DFT results

With r²SCAN, we obtain for Ta4GaC3 (space group P63/mmc) a room-temperature resistivity of 33 μΩ-cm.
Calculations on intermetallic Hf2Al (space group No. 140) with r²SCAN yield a room-temperature resistivity of 47 μΩ-cm.
Calculations on intermetallic Mg3PdAg2 (space group No. 123) with r²SCAN yield a room-temperature resistivity of 4 μΩ-cm.
Calculations on ThPd2Si2 (thorium palladium silicide) (space group No. 139) with r²SCAN yield a room-temperature resistivity of 18 μΩ-cm.
With r²SCAN, we obtain for intermetallic Y2Ga6Al (space group No. 164) a room-temperature resistivity of 22 μΩ-cm.
With r²SCAN, we obtain for intermetallic ZrPd2Pt5 (space group No. 139) a room-temperature resistivity of 26 μΩ-cm.
With PBEsol + SOC, we obtain for ZrTaC2 (zirconium tantalum carbide) (space group No. 166) a room-temperature resistivity of 16 μΩ-cm.
With r²SCAN, we obtain for SrIr2In2 (space group I4/mmm) a room-temperature resistivity of 17 μΩ-cm.
Calculations on Sc3Si5 (scandium silicide) (space group No. 189) with r²SCAN yield a room-temperature resistivity of 42 μΩ-cm.
Calculations on A15 Zr3Au with r²SCAN yield a room-temperature resistivity of 51 μΩ-cm.
Calculations on D022 hafnium trialuminide with PBEsol + SOC yield a room-temperature resistivity of 10 μΩ-cm.
Calculations on FeAl3Si2 (space group Pbcn) with r²SCAN yield a room-temperature resistivity of 74 μΩ-cm.
Calculations on intermetallic LaCr4Al8 (space group No. 139) with PBEsol yield a room-temperature resistivity of 87 μΩ-cm.
Calculations on intermetallic YIrAl5 (space group No. 123) with r²SCAN yield a room-temperature resistivity of 12 μΩ-cm.
Calculations on TmAu3Al7 (space group R-3c) with r²SCAN yield a room-temperature resistivity of 18 μΩ-cm.
With PBEsol, we obtain for CoPd7 (space group Fm-3m) a room-temperature resistivity of 6 μΩ-cm.
With PBEsol + SOC, we obtain for Y2PdPt3Al2 (space group P3m1) a room-temperature resistivity of 22 μΩ-cm.
Calculations on ScHfN2 (scandium hafnium nitride) (space group No. 123) with PBEsol + SOC yield a room-temperature resistivity of 9 μΩ-cm.
Calculations on intermetallic SrPtIn2 (space group No. 63) with r²SCAN yield a room-temperature resistivity of 22 μΩ-cm.
Calculations on ScAu2 (space group I4/mmm) with r²SCAN yield a room-temperature resistivity of 10 μΩ-cm.
With r²SCAN, we obtain for La3Pd4Si4 (lanthanum palladium silicide) (space group No. 71) a room-temperature resistivity of 69 μΩ-cm.
Calculations on MnP-type platinum monogermanide with PBEsol + SOC yield a room-temperature resistivity of 27 μΩ-cm.
With r²SCAN, we obtain for Zr2NiP2 (space group P63/mmc) a room-temperature resistivity of 31 μΩ-cm.
Calculations on D022 VNi3 with r²SCAN yield a room-temperature resistivity of 14 μΩ-cm.